DFT results

An O atom (bonded to 3 Ga and 1 Zn; 2.51 Å from the defect) at an O vacancy holding one H (charge -1; as H on metal; the missing O was bonded to 1 In, 1 Ga and 2 Zn; nearest metals Zn at 1.9 Å, Ga at 1.9 Å, In at 2.3 Å, Zn at 2.4 Å and Ga at 3.5 Å) in InGaZnO4 in a low-density amorphous state at 5.53 g/cm³ was studied in HSE06 on r2SCAN geometries (remark: such values missed their lab check; a learned potential made the glass; it may ionize in a larger cell; metals trap two of the electrons, and in HSE06 such forms are almost never as stable as charge +1), where its oxygen-17 quadrupolar coupling C_Q equals 4.93 MHz.